TASK gives TiCdMg2 (space group P4/mmm) a density of states within about 0.4 eV of the Fermi level of 0.755 states/eV per atom.
r2SCAN gives CsBiS2 (space group #160) a hole mass (harmonic mean over directions) of 1.636 m_e.